First-principles data

crystal  symmetry  system  method  remark  result
GaAlAsSb  Cm, #8  Zn dopant on a Ga site (Zn_{Ga}) (site 1 of 3), on 1 of 9 sublattice sites  GGA-PBEsol  doubtful  substitutional energy 0.39 eV
YHBrI  P-3m1, #164  sheet, 3-layer slab  HSE06+D3  -  theoretical minimum direct band gap 4.334 eV; direction-averaged hole mass mh (harmonic mean) 0.889 m_0
InGa3P3Sb  Pmm2, #25  Sn dopant on a Sb site (Sn_{Sb}), on 1 of 4 sublattice sites  r²SCAN  -  unit-cell parameter a 3.944 Å; length of lattice vector b 8.193 Å; c lattice constant 5.770 Å; mean dopant–neighbour distance over the 4 closest atoms 2.663 Å; lattice volume change on a per-atom basis -0.415 %
L21 Co2MnGa  -  neutral Co vacancy (V_{Co}), 32-atom host supercell, chemical potentials taken from the elemental phases  GGA-PBEsol  -  E_form 1.32 eV
NaLi2AgI4  I-42m, #121  (100) face, t_film = 13.2 Å  r²SCAN  -  theoretical minimum direct band gap 3.126 eV
ordered PbSe0.5Te0.5  P4/nmm, #129  neutral Pb on the Se site (Pb_{Se}), cell size N_atoms = 32  r²SCAN  doubtful: the moment doesn't fit the electron count, so bands are partly filled on this k-mesh  total magnetic moment per cell 1.333 Bohr magnetons; maximum atom-resolved spin moment 0.367 Bohr magnetons
Hf2TiN2O3  Amm2, #38  neutral Hf on the Ti site (Hf_{Ti}), 48-atom host supercell, chemical potentials taken from the elemental phases  MACE-MPA-0 (machine-learned potential)  -  E_form -1.20 eV
TaRhCu4  F-43m, #216  neutral Cu on the Ta site (Cu_{Ta}), cell size N_atoms = 24  HSE  -  density of states within about 0.4 eV of the Fermi energy 0.376 states/eV per atom